## monoclinic hafnium oxide, +2.25% shear strain between [001] and [010]
evGW@r²SCAN results
computed band gap: 6.44 eV
expt.: unstrained HfO2 (monoclinic, P21/c): band gap 6.0 eV (approximate)

## orthorhombic BaSI (space group No. 71)
r²SCAN0 results
computed band gap: 4.23 eV

## orthorhombic MnNi5 intermetallic (space group No. 65)
HSE06 results
computed band gap: 0.00 eV

## D022 VNi3 (space group No. 139), +1.5% biaxial strain in the (001) plane
HSE06 results
computed band gap: 0.00 eV